DFT results

Ge3 Se1 Sn2 Te4 (space group No. 44)
functional: HSE06 hybrid DFT
computed band gap: 0.20 eV

CsBa2F5 (space group I4/mmm)
functional: rev-vdW-DF2
hole eff. mass (directional harmonic avg.): 3.788 mₑ